First-principles data

Task: estimate the PBE result for the (001) face of rock-salt titanium(IV) carbide [No. 225] (17.2 Å film).
Answer: computed VBM–CBM gap 0.00 eV

Task: estimate the PBE result for the gallium aluminum antimonide Ga3AlSb4 [No. 8].
Answer: mean separation ⟨d⟩ between gallium and its 4 closest neighbors 2.692 Å

Task: estimate the HSE06@PBE result for a 2D sheet of 3R-moly disulfide (3 layers) (remark: doubtful).
Answer: electron affinity χ 3.83 eV
Experiment gives MoS2 (P63/mmc) an electron affinity of 4 eV.

Task: estimate the PBEsol result for the (101) surface of CoNiSi4 [P4/mmm] (6.2 Å film).
Answer: workfunction 5.04 eV

Q: What does PBEsol give for the (100) face of niobium tungsten silicide NbWSi4 [No. 12] (12.0 Å film)?
A: The workfunction is 4.29 eV.

Q: What does PBEsol give for a (110)-oriented slab of Cu (copper) (about 11 Å thick)?
A: The workfunction is 4.50 eV.

Q: What does PBE+D3(BJ) give for a neutral zirconium-on-titanium antisite defect in titanium zirconium sulfide Ti2ZrS6 [No. 164] (36-atom cell, from the pure elements)?
A: The E_form is -0.74 eV.

Task: estimate the SevenNet-l3i5 (machine-learned potential) result for I substituting for Te (next to 4 Cd and 2 Mn) in CdMnTe2 [Cmmm] (1 in 16).
Answer: energy of substitution -0.25 eV

Q: What does PBEsol give for the (010) face of hafnium zirconium niobium nitride HfZrNbN3 [No. 44] (4.5 Å film)?
A: The workfunction is 2.83 eV.

Task: estimate the RPBE result for hexagonal antiperovskite Ba3NSb.
Answer: formation energy per atom -0.74 eV/atom

Task: estimate the HSE06@PBE result for the (001) face of HfOS (hafnium oxysulfide) [No. 198] (11.3 Å film).
Answer: computed minimum direct band gap 3.353 eV

Q: What does PBEsol+D3 give for the (111) face of cuprite (red copper oxide) (5.0 Å film)?
A: The surface formation energy is 1.36 J/m2.

Q: What does PBEsol give for Ge3Si5 [No. 25]?
A: The computed widest gap in the density of states around E_F is 0.306 eV and the computed highest occupied to lowest unoccupied eigenvalue gap is 0.306 eV.

Task: estimate the PET-OMat-S (machine-learned potential) result for the (010) face of Al3As2Sb [No. 44] (6.2 Å film).
Answer: surface formation energy 0.72 J/m2

Q: What does PBEsol give for ferroelectric lithium metaniobate [No. 161]?
A: The computed widest gap in the density of states around E_F is 3.486 eV and the computed highest occupied to lowest unoccupied eigenvalue gap is 3.486 eV.
As measured, LiNbO3 (R3c) has a band gap of 4.0 eV (trigonal).

Q: What does PBE give for the (110) surface of Heusler TiFe2Sn [Fm-3m] (6.3 Å film) (remark: doubtful)?
A: The density of states N(E) averaged over approximately E_F ± 0.2 eV is 1.351 states/eV per atom.

Task: estimate the MS2 result for a (010)-oriented slab of magnesium zinc oxide MgZnO2 (about 11 Å thick ({10-10} on the underlying hexagonal axes), with Sn for the outermost Mg).
Answer: IP 5.57 eV

Q: What does r2SCAN give for Cs2TeBr3Cl3 [No. 42] (remark: doubtful: it includes the strain energy of another functional's geometry)?
A: The mixing energy relative to Cs2TeCl6 and Cs2TeBr6 in the Fm-3m structure is 3.767 meV per atom.

Task: estimate the r2SCAN result for a neutral hafnium-on-zirconium antisite defect in HfZrO4 (hafnium zirconate) [No. 113] (24-atom cell, from the pure elements) (remark: doubtful: it includes the strain energy of another functional's geometry).
Answer: E_form -0.24 eV

Task: estimate the PBE result for Zr3N4 [I41/amd].
Answer: a 6.477 Å and c-axis length 9.160 Å

Task: estimate the LDA result for a (10-10)-oriented slab of NiTe (nickel monotelluride) (about 14 Å thick, with Se for the outermost Te).
Answer: workfunction 5.09 eV

Q: What does r2SCAN give for the (100) surface of In3Ga2As5 [Imm2] (8.4 Å film)?
A: The average nearest-neighbor distance is 2.514 Å, the film thickness t from the outermost nuclear positions is 7.124 Å and the shortest interatomic distance d_min is 2.426 Å.

Task: estimate the PBE result for the (010) face of yttrium niobium silicide YNbSi4 [No. 38] (5.5 Å film).
Answer: workfunction 4.15 eV

Task: estimate the HSE06 result for a neutral tungsten-on-selenium antisite defect in W2S3Se [No. 156] (24-atom cell) (remark: doubtful: the step to a band edge, which was taken from another method's bands, may not hold here).
Answer: computed highest occupied to lowest unoccupied eigenvalue gap 0.000 eV